| Formula | Space group | Case | Theory | Remark | Result |
|---|---|---|---|---|---|
| sodium hexafluorohafnate | #162 | - | PBEsol | - | density 4.510 g/cm³; lattice constant a 5.485 Å; lattice constant c 4.783 Å |
| strontium peroxide | #15 | under +1.5% shear between [010] and [001] | PET-OMat-S (machine-learned potential) | - | energy relative to the unstrained cell 0.338 meV/atom; shear stress 0.480 GPa |
| Hf1 Ir1 Si1 | #189 | cell parameters taken from TiIrSi | MS2 | - | density of states within about 0.2 eV of the Fermi level 0.434 states/eV per atom |
| BaPdP2 | Cmcm | - | PBEsol | - | formation energy -0.87 eV/atom |
| Mg1 Mo2 N4 Zn1 | #164 | - | PET-OMat-S (machine-learned potential) | - | volume 10.0 Å³/atom |
| C2 Se1 Sn4 Te1 | #187 | at a pressure of 9 GPa | HISS | doubtful | density of states within about 0.2 eV of the Fermi level 0.249 states/eV per atom |
| C$_{28}$H$_{12}$F$_4$N$_4$O$_2$S$_2$ | #2 | at a pressure of 3 GPa | rVV10 | doubtful: the cell isn't fully relaxed | hole mass (harmonic mean over directions) 0.867 m_e |
| Pt2Si3 | P63/mmc | - | TASK | - | density of states within about 0.2 eV of the Fermi level 0.217 states/eV per atom |
| Ba1 Co2 Si1 | #194 | ε$_{biax}$ = -3.6% in the (0001) plane, all other strains zero | PBEsol | - | calculated band gap 0.00 eV |
| La4 Pd1 Pt3 Si4 | #5 | (001) in-plane biaxial strain of +1% | r²SCAN | - | density of states within about 0.4 eV of the Fermi level 0.601 states/eV per atom; energy relative to the unstrained cell 2.222 meV/atom; mean in-plane stress, positive in tension 1.644 GPa |
| Sn2GeSi5 | Ima2 | - | PET-MAD-S 1.6 (machine-learned potential) | - | longitudinal speed of sound in a polycrystal 5.561 km/s; transverse speed of sound in a polycrystal 3.141 km/s; elastic Debye temperature 361.0 K |
| C$_{26}$H$_{10}$N$_4$Se$_4$ | #2 | - | HSE06+D3(BJ) | doubtful: it includes the strain energy of another functional's geometry | formation energy 0.25 eV/atom |
| Se5 Sr1 Y4 | #166 | - | MVS | - | density of states within about 0.2 eV of the Fermi level 0.369 states/eV per atom |
| F3 H6 Ni1 O3 | #160 | - | HLE17 | - | net magnetic moment 0.08 μB/atom |
| Ba2SrI6 | P-62m | -1.6% uniaxial strain along [11-20] | PBEsol | - | volume 38.3 Å³/atom |
| Ag1 Ga1 Se4 Zn2 | #6 | - | PBEsol | - | shear modulus (Hill average) 20.68 GPa; Young's modulus (Hill average) 55.65 GPa; Poisson's ratio (Hill average) 0.345; longitudinal speed of sound in a polycrystal 3.986 km/s; transverse speed of sound in a polycrystal 1.938 km/s; elastic Debye temperature 226.3 K |
| Co6 Ge5 Ti1 | #65 | - | HSEsol | - | calculated band gap 0.00 eV |
| Fe1 Na1 P1 | #129 | at a pressure of 3 GPa | rSCAN | - | density of states within about 0.2 eV of the Fermi level 0.376 states/eV per atom |
| Ge6SSe4Te | Cm | at 1.5 GPa | r²SCAN | - | volume 23.0 Å³/atom |
| C1 Cr1 Ga1 Mo1 | #164 | - | r²SCAN | - | elastic constant C33 342.6 GPa; elastic constant C44 139.4 GPa; Poisson's ratio (Hill average) 0.272; longitudinal speed of sound in a polycrystal 6.550 km/s; transverse speed of sound in a polycrystal 3.665 km/s; elastic Debye temperature 530.0 K |
| Ag1 Au1 Na2 Te2 | #40 | - | HSE06 | doubtful: it includes the strain energy of another functional's geometry | energy relative to the P-6m2 order 1.732 meV/atom |
| CsZnCoH6 | P312 | - | r²SCAN | - | lowest optical phonon at the zone centre (negative if imaginary) 50.32 cm⁻¹ |
| Gd2 O1 Sc2 | #123 | at a pressure of 8 GPa | r²SCAN | - | density of states within about 0.2 eV of the Fermi level 0.862 states/eV per atom; spin polarisation near the Fermi level -13.62 %; largest spin moment on one atom 6.894 μB |
| Mo2 O8 Ta1 W1 | #10 | - | PBEsol+DMFT | - | largest lasting moment of a d shell in the paramagnet 0.585 μB; largest instantaneous moment of a d shell 1.772 μB; mass enhancement of the quasiparticles 1.513 |
| Al3 In1 P1 Sb3 | #160 | - | LAK | doubtful: it includes the strain energy of another functional's geometry | formation energy -0.31 eV/atom |
| B1 neptunium monotelluride | - | - | LDA | - | density of states within about 0.2 eV of the Fermi level 4.515 states/eV per atom; mean Fermi velocity 0.766 10⁵ m/s; spin polarisation near the Fermi level 88.95 %; shear modulus (Hill average) 31.69 GPa; Young's modulus (Hill average) 83.20 GPa; elastic constant C11 219.8 GPa |
| Ag6 Pd1 | #148 | - | MACE-MPA-0 (machine-learned potential) | - | bulk modulus 92 GPa |
| Ag1 Bi1 C2 Zr4 | #187 | - | PBEsol | - | density of states within about 0.2 eV of the Fermi level 0.608 states/eV per atom |
| Mo1 Pt1 Se2 Te2 | #164 | - | r2SCAN+rVV10 | - | formation energy -0.27 eV/atom |
| Co1 Pd4 Pt3 | #12 | - | EAM (force field) | - | bulk modulus 259 GPa |
| N2 O1 Zr2 | #12 | (100) in-plane biaxial strain of +1% | r²SCAN | - | calculated smallest direct gap 2.339 eV |
| Au2Si | Fm-3m | - | HSE06 | - | calculated band gap 0.00 eV |